Calculated properties

hydroxylated (001) surface of monoclinic ZrO2 with 7.5 bridging OH groups per nm², N atom (in C12H29N3Ta; bonded to 2 C and Ta, and to Zr of the surface) of the adsorbed product of the step O-H* + Ta(NtBu)(NEt2)3 → O-Ta(NtBu)(NEt2)2* + HNEt2, coverage 0.93 per nm² | HSE06 ΔSCF on r2SCAN+rVV10 geometries (remark: its lab check passed, but had no case like this; the product may have lower forms) | N 1s core ionization energy (relative to the vacuum level of the surface with no adsorbate, calibrated using one experimental peak) 402.61 eV
TaN(100) (cubic, clean, distorted), N atom (bonded to 2 C and Hf, and to Ta of the surface; N-C 1.47 to 1.48 Å, N-Hf 2.13 Å, N-surface Ta 2.37 Å) of intact adsorbed Hf(NEtMe)4, coverage 0.65 per nm² | r2SCAN ΔSCF on r2SCAN+rVV10 geometries (remark: its lab check passed, but had no case like this; the thin slab distorts; the surface is metastable, as it has a lower form; the slab is probably too thin, so it may be 0.4 eV off; the hole is probably overscreened in this small cell) | N 1s binding energy (referenced to the Fermi level, calibrated to one measured line) 399.80 eV | E_B(N 1s) − E_B(substrate N 1s) 1.37 eV | N 1s XPS shift due to final-state effects, measured from the substrate's own peak 1.16 eV
bixbyite-phase In2O3(111) after hydroxylation, with 3.4 OH/nm² in bridging positions, N atom (in C12H33HfN4; bonded to H, 2 C and Hf; donating an H bond to O) of reacted Hf(NEtMe)4 (turned into C12H33HfN4 (with H from the slab, on O)), coverage 0.56 per nm² | r2SCAN ΔSCF on r2SCAN+rVV10 geometries (remark: its lab check passed, but had no case like this; other products may be lower) | N 1s core ionization energy (relative to the vacuum level of the surface with no adsorbate, calibrated using one experimental peak) 404.06 eV
clean (10-10) surface of GaN, surface N atom (bonded to 3 Ga, and to Si of the adsorbate; level with the adsorbate-free surface's top heavy atom) beside intact adsorbed SiF4, coverage 1.01 per nm² | PBEsol ΔSCF on r2SCAN+rVV10 geometries (remark: its lab check passed, but had no case like this; partly dissociated, with a bond stretched by over 18%) | N 1s core ionization energy (relative to the vacuum level of the surface with no adsorbate, calibrated using one experimental peak) 402.66 eV | E_B(N 1s) − E_B(substrate N 1s) 0.58 eV
monoclinic HfO2(001) between TiN(111) electrodes, added N atom (bonded to 3 Ti at 2.11 to 2.34 Å and 2 Hf at 2.14 to 2.17 Å; 1.4 Å outside the electrode's outer plane) at interstitial N (1.4 Å outside the electrode's outer plane) in a stack | PBEsol ΔSCF on r2SCAN geometries (remark: atoms' shifts narrowly missed their lab check; one small model of the interface) | N 1s BE (vs. E_F, calibrated to one measured line) 397.53 eV | ΔBE of N 1s (reference: mean line inside the electrode, defect absent) 0.19 eV | N 1s ΔBE (initial-state part, ref. mean BE inside the electrode without the defect) 0.08 eV | N 1s BE shift due to core-hole screening, relative to the mean line inside the electrode with the defect absent 0.11 eV
hydroxylated β-Ga2O3(010), with 5.8 terminal OH and 5.8 bridging OH per nm², N atom (in C4H13N2OSn; bonded to 2 C and Sn, and to Ga of the surface) of the adsorbed product of the step O-Sn(NMe2)3* + H2O → O-Sn(NMe2)2(OH)* + HNMe2 (earlier: Sn(NMe2)4 binds at O-H and loses NMe2 as HNMe2), coverage 0.73 per nm² | PBEsol ΔSCF on r2SCAN+rVV10 geometries (remark: its lab check passed, but had no case like this; the product may have lower forms) | N 1s core ionization energy (relative to the vacuum level of the surface with no adsorbate, calibrated using one experimental peak) 403.90 eV
hydroxylated monoclinic HfO2(-111), with 2.3 terminal OH and 2.3 bridging OH per nm², N atom (in C10H24N3W; bonded to 2 C and W, and to Hf of the surface) of the adsorbed product of the step O-H* + W(NtBu)2(NMe2)2 → O-W(NtBu)2(NMe2)* + HNMe2, coverage 0.76 per nm² | PBEsol ΔSCF on r2SCAN+rVV10 geometries (remark: its lab check passed, but had no case like this; the product may have lower forms) | N 1s core ionization energy (relative to the vacuum level of the surface with no adsorbate, calibrated using one experimental peak) 403.55 eV
α-cristobalite SiO2(101) slab with single (Q3) silanols at a coverage of 4.9 nm⁻², N atom (in H5N2Si; bonded to 2 H and N; accepting an H bond from O, donating an H bond to O) of the adsorbed product of the step O-SiH3* + N2H4 → O-SiH2(NHNH2)* + H2 (earlier: SiH3(NiPr2) binds at O-H and loses NiPr2 as HNiPr2), coverage 0.61 per nm² | HSE06 ΔSCF on r2SCAN+rVV10 geometries (remark: its lab check passed, but had no case like this; the product may have lower forms) | N 1s core ionization energy (relative to the vacuum level of the surface with no adsorbate, calibrated using one experimental peak) 406.32 eV
clean β-Si3N4(10-10) slab, surface N atom (bonded to 2 Si, and to Hf of the adsorbate; level with the adsorbate-free surface's top heavy atom) beside reacted Hf(NMe2)4 (split into C6H17HfN3 (on N and Si), H (on N) and C2H6N (on Si)), coverage 0.76 per nm² | PBEsol ΔSCF on r2SCAN+rVV10 geometries (remark: its lab check passed, but had no case like this; other products may be lower) | N 1s core ionization energy (relative to the vacuum level of the surface with no adsorbate, calibrated using one experimental peak) 402.80 eV | E_B(N 1s) − E_B(substrate N 1s) -0.86 eV
bare Ru(0001) surface, N atom (bonded to 2 C and Zr, and to Ru of the surface; one of 3 alike) of intact adsorbed Zr(NEtMe)4, coverage 0.63 per nm² | RPBE ΔSCF on r2SCAN+rVV10 geometries (remark: its lab check passed, but had no case like this) | N 1s binding energy (referenced to the Fermi level, calibrated to one measured line) 398.55 eV
NH-terminated TiN(111) (1 ML of NH on the sites of the next N layer), surface N atom (bonded to H and 3 Ti, and to Al of the adsorbate; 0.2 Å above the adsorbate-free surface's top heavy atom) beside the adsorbed product of the step N-H* + AlMe2(OiPr) → N-AlMe(OiPr)* + CH4, coverage 1.08 per nm² | r2SCAN ΔSCF on r2SCAN+rVV10 geometries (remark: its lab check passed, but had no case like this; an idealized termination; the product may have lower forms) | N 1s binding energy (referenced to the Fermi level, calibrated to one measured line) 397.18 eV | E_B(N 1s) − E_B(substrate N 1s) -0.03 eV | N 1s CLS in the initial-state approximation, relative to the substrate peak -0.71 eV | N 1s XPS shift due to final-state effects, measured from the substrate's own peak 0.68 eV
orthorhombic Hf0.5Zr0.5O2 between W(001) electrodes with 6.0 more O per nm², added N atom (bonded to 2 W at 1.94 to 2.08 Å and 1 Hf at 2.14 Å; 1.3 Å outside the electrode's outer plane that the polarization points away from) at N on O's site (1.3 Å outside the electrode's outer plane that the polarization points away from) in a stack | r2SCAN ΔSCF (remark: atoms' shifts narrowly missed their lab check; one small model of the interface; the stack has a lower, rebuilt form; the oxide's binding energies are probably too high) | N 1s BE (vs. E_F, calibrated to one measured line) 396.06 eV
AlN(10-10) with one NH2 on each surface Al atom and one H on each surface N atom, surface N atom (bonded to 2 H and Al, and to B of the adsorbate; donating 2 H bonds to N; 0.1 Å above the adsorbate-free surface's top heavy atom) beside intact adsorbed BCl3, coverage 1.08 per nm² | HSE06 ΔSCF on r2SCAN+rVV10 geometries (remark: its lab check passed, but had no case like this) | N 1s core ionization energy (relative to the vacuum level of the surface with no adsorbate, calibrated using one experimental peak) 403.81 eV | E_B(N 1s) − E_B(substrate N 1s) 2.87 eV
TiN(111)/orthorhombic Hf0.5Zr0.5O2/TiN(111) stack, N atom (bonded to 6 Ti at 2.13 to 2.17 Å; 3.0 Å from the defect's centre; 3.5 Å into the electrode from the electrode's outer plane that the polarization points towards) at O on N's site (3.5 Å into the electrode from the electrode's outer plane that the polarization points towards) in a stack | PBEsol ΔSCF on r2SCAN geometries (remark: atoms' shifts narrowly missed their lab check; one small model of the interface; the stack's own moments are left out) | N 1s BE (vs. E_F, calibrated to one measured line) 397.37 eV | ΔBE of N 1s (reference: mean line inside the electrode, defect absent) 0.05 eV | N 1s ΔBE (initial-state part, ref. mean BE inside the electrode without the defect) 0.04 eV | N 1s BE shift due to core-hole screening, relative to the mean line inside the electrode with the defect absent 0.01 eV
pristine NiSi(010) in the Pnma setting with b as the smallest lattice parameter, N atom (bonded to 2 C and Ta, and to Si of the surface) of intact adsorbed Ta(NMe2)5, coverage 0.44 per nm² | r2SCAN ΔSCF on r2SCAN+rVV10 geometries (remark: its lab check passed, but had no case like this; the thin slab distorts; the surface is metastable, as it has a lower form; at best metastable, as a reacted form is lower) | N 1s binding energy (referenced to the Fermi level, calibrated to one measured line) 399.98 eV
bare Ta(110), N atom (in C6H14NSi; bonded to 2 C and Si) of reacted SiH3(NiPr2) (split into C6H14NSi (on Ta) and 3 × H (on Ta)), coverage 0.81 per nm² | PBEsol ΔSCF on r2SCAN+rVV10 geometries (remark: its lab check passed, but had no case like this; other products may be lower) | N 1s binding energy (referenced to the Fermi level, calibrated to one measured line) 397.71 eV
Ge(100)-p(2×2) (clean, buckled dimers), N atom (bonded to 2 C and Zr, and to Ge of the surface; one of 2 alike) of intact adsorbed ZrCp(NMe2)3, coverage 0.78 per nm² | r2SCAN ΔSCF on r2SCAN+rVV10 geometries (remark: its lab check passed, but had no case like this) | N 1s core ionization energy (relative to the vacuum level of the surface with no adsorbate, calibrated using one experimental peak) 404.15 eV
p(2×2)-O/Ir(111) (0.25 ML, fcc hollow), N atom (bonded to 2 H and C, and to Ir of the surface; donating 2 H bonds to O) of intact adsorbed MeNH2, coverage 0.98 per nm² | r2SCAN ΔSCF on r2SCAN+rVV10 geometries (remark: its lab check passed, but had no case like this) | N 1s binding energy (referenced to the Fermi level, calibrated to one measured line) 399.84 eV
bare Pd(111) surface, N atom (in C6H18N3Si; bonded to 2 C and Si, and to Pd of the surface; one of 2 alike) of reacted SiH(NMe2)3 (split into C6H18N3Si (on Pd) and H (on Pd)), coverage 0.95 per nm² | PBEsol ΔSCF on r2SCAN+rVV10 geometries (remark: its lab check passed, but had no case like this; other products may be lower) | N 1s binding energy (referenced to the Fermi level, calibrated to one measured line) 398.77 eV
wurtzite (B4) ZnO with a bare (10-10) surface, N atom (in H3N2; bonded to H and N, and to Zn of the surface) of the adsorbed product of the step N2H4 → NHNH2* + H* (N2H4 dissociates at a bond to H), coverage 0.75 per nm² | PBEsol ΔSCF on r2SCAN+rVV10 geometries (remark: the product may have lower forms) | N 1s core ionization energy (relative to the vacuum level of the surface with no adsorbate, calibrated using one experimental peak) 403.52 eV
bare Cu(111) surface, N atom (bonded to 2 C and W, and to Cu of the surface; one of 2 alike) of intact adsorbed W(NtBu)2(NMe2)2, coverage 0.67 per nm² | PBEsol ΔSCF on r2SCAN+rVV10 geometries (remark: its lab check passed, but had no case like this) | N 1s binding energy (referenced to the Fermi level, calibrated to one measured line) 398.82 eV
bare Rh(111) surface, N atom (in CH3N; bonded to C, and to 3 Rh of the surface) of the adsorbed product of the step NMe2* → NMe* + CH3* (earlier: NMe2 is adsorbed alone), coverage 1.01 per nm² | r2SCAN ΔSCF on r2SCAN+rVV10 geometries (remark: its lab check passed, but had no case like this; the product may have lower forms) | N 1s binding energy (referenced to the Fermi level, calibrated to one measured line) 397.99 eV
amorphous Si2N2O surface with NH2, OH and NH densities of 1.7, 3.4 and 3.4 nm⁻², respectively, surface N atom (bonded to 2 H and 2 Si; donating an H bond to Br, donating an H bond to N; 2.1 Å below the adsorbate-free surface's top heavy atom) beside reacted HBr (split into Br (with no bond to the surface) and H (on N)), coverage 0.85 per nm² | PBEsol ΔSCF on r2SCAN+rVV10 geometries (remark: its lab check passed, but had no case like this; one small patch, and a learned potential made the glass; the surface is metastable, as it has a lower form; other products may be lower) | N 1s core ionization energy (relative to the vacuum level of the surface with no adsorbate, calibrated using one experimental peak) 404.13 eV | E_B(N 1s) − E_B(substrate N 1s) 1.84 eV
bare diamond(100), with symmetric dimers (2×1), N atom (in C8H23HfN4; bonded to 2 C and Hf; N-C 1.45 Å, N-Hf 2.03 Å) of reacted Hf(NMe2)4 (split into C8H23HfN4 (on C) and H (on C)), coverage 0.99 per nm² | PBEsol ΔSCF on r2SCAN+rVV10 geometries (remark: its lab check passed, but had no case like this; other products may be lower) | N 1s core ionization energy (relative to the vacuum level of the surface with no adsorbate, calibrated using one experimental peak) 403.52 eV